[WC] Rh4Ni (0001) surface (#166), 10.7 Å slab (remark: doubtful: it includes the strain energy of another functional's geometry): surface energy per unit area = 2.6 J m-2
[DFT-LDA] CoNi2Si6 (100) surface (#12), 7.6 Å slab: density of states within about 0.2 eV of the Fermi energy = 0.258 states/eV per atom
[rSCAN] Li2Ti6O13 (#12), nitrogen incorporated on the oxygen sublattice (site 2 of 7), 7.69% N substitution: total spin magnetic moment of the cell = 1 μ_B, largest atomic spin magnetic moment = 0.288 μ_B
[HISS] Cu8Ni4In3Sn (#107) (remark: doubtful: it includes the strain energy of another functional's geometry): Cu2NiSn–Cu2NiIn mixing energy (P4/nmm endmembers as reference) = -2.605 meV per atom
[r2SCAN+D3(BJ)-ATM] chalcopyrite AgGaSe2, tellurium incorporated on the silver sublattice, substitution level 1/8: computed largest energy gap near the Fermi level = 0.256 eV, computed energy gap between occupied and unoccupied states = 0.000 eV [lab value: undoped AgGaSe2 (I-42d): band gap 1.83 eV (direct)]
[PBEsol+DMFT] L10 CoPt (#123): largest screened d-shell local moment in the paramagnetic phase = 1.229 μ_B, maximum instantaneous local moment of a d shell = 1.784 μ_B
[MACE-MPA-0 (machine-learned potential)] CaZnIn (#189): G_Hill = 20.12 GPa, Young's modulus E in the Hill approximation = 50.86 GPa, elastic modulus C11 = 58.21 GPa, elastic modulus C12 = 23.71 GPa, elastic modulus C13 = 26.50 GPa, elastic modulus C33 = 53.41 GPa
[v2-sregTM] Hf5Zr2N7 (#139), lead incorporated on the hafnium sublattice (site 1 of 3), 10% Pb substitution: density of states within about 0.4 eV of the Fermi energy = 0.312 states/eV per atom
[r2SCAN meta-GGA] Ti4Rh5Al (101) surface (#123), 8.6 Å slab: computed bandgap energy = 0.0 eV
[TASK] Sc2BiSbTe6 (#8), two-dimensional crystal, 1L nanosheet (remark: doubtful): VBM depth below vacuum = 5.4 eV
[HSE06 hybrid DFT] Ga2BN3 (#38) (remark: doubtful: it includes the strain energy of another functional's geometry): BN–GaN mixing energy (P-6m2 endmembers as reference) = 77.48 meV per atom
[r2SCAN meta-GGA] Hf2ZnC (P21/m), neutral Zn vacancy, 32-atom cell: average nearest-neighbor outward relaxation at the defect site = 0.001 Å, maximum change in position of a host atom = 0.049 Å